Relaxed structures from a DFT study of an ordered alloy with B on 1 of 32 Si sites in Si (Fd-3m); neutral Si31B cell of symmetry I-43m, in shear on (111) along [11-2]

They can include metastable forms, forms that only their symmetry keeps from distorting, and reference structures, such as a clean host or a free molecule. Many lattices were held, and may come from another functional.

The crystal with its guest (Si31B), relaxed in r2SCAN with the lattice free:
{"group": "I-43m", "cell": {"a": 10.777}, "sites": [["B", "2a", 0, 0, 0], ["Si", "6b", 0, 0, 0.5], ["Si", "8c", 0.1108, 0.1108, 0.8892], ["Si", "24g", 0.0015, 0.2458, 0.7542], ["Si", "24g", 0.1254, 0.3731, 0.6269]]}
